| Crystal | Symmetry | Case | Theory | Remark | Result |
|---|---|---|---|---|---|
| Ba3C3N3Rh | P6_3/m | at a temperature of 300 K | DFT (r2SCAN) | - | phononic part of the thermal conductivity for heat flow along the crystallographic a axis 1.7 W m⁻¹ K⁻¹; b-axis lattice thermal conductivity 1.7 W m⁻¹ K⁻¹; lattice thermal conductivity along the c axis 3.3 W m⁻¹ K⁻¹ |
| skutterudite As3Co | - | vacancy on the arsenic sublattice (V_{As}) | hybrid DFT (HSE06) | - | trap level E_t − E_v (-2/-3) 0.29 eV; trap depth E_c − E_t (-2/-3) 0.32 eV |
| BaHfO8P2 | P-3 | at a temperature of 300 K | DFT (r2SCAN) | - | grain-interior phonon thermal conductivity parallel to c at 100 nm grain size 1.1 W m⁻¹ K⁻¹ |
| V-Cr-Mn compound V6Cr5Mn | Immm | - | r2SCAN + spin-orbit coupling | - | Mn orbital magnetic moment (spin quantization axis along a) 0.010 μB; local orbital moment on Mn for spin quantisation along the c axis 0.010 μB |
| Ca-Cu-Ag compound Ca2Cu2Ag | C2/c | neutral vacancy on the calcium sublattice (V_{Ca}), Ca-rich | DFT (r2SCAN) | ends as Cu on Ca's site beside a vacancy of Cu | formation enthalpy 1.68 eV |
| CaY2S4 | Pnma | - | DFT (r2SCAN) | - | polaron mass for holes 1.4 m₀ |
| Cu3TaS4(110) [P-43m] on BiTaO4(010) [Pnna] | - | - | r2SCAN+rVV10 | - | work per unit area to separate the interface into two free surfaces 0.66 J/m^2; interfacial dipole energy 3.69 eV |
| double perovskite GeLa2MgO6 | - | aluminum at the germanium position (Al_{Ge}), Δμ at the growth limit of lowest defect ΔH_f | r2SCAN with HSE06 band edges | - | defect formation enthalpy with the Fermi energy at midgap -0.80 eV |